DFT results

LAK on r2SCAN+rVV10 geometries predicts that W-site-doped 2H-WS2 (P63/mmc) with an atomic ratio Tc/(W + Tc) of 4.17% (7.7×10²⁰ cm⁻³) (bulk layered crystal, periodic neutral dopants, undoped r2SCAN+rVV10 lattice, site symmetry mm2, no SOC) (remark: not checked against measurements; another form is close in energy, and other methods may prefer it) has an average position of the lowest minority-spin Tc d state in the conduction band above E_VBM of 1.45 eV, a lower band edge of the lowest minority-channel Tc d resonance in the conduction band with respect to the VBM of 1.26 eV, an upper band edge of the lowest minority-channel Tc d state in the conduction band relative to the VBM of 1.63 eV, a filling of the lowest minority-spin Tc d level in the conduction band of 0.0 % and a technetium share of the lowest minority-spin Tc d band in the conduction band of 32 %.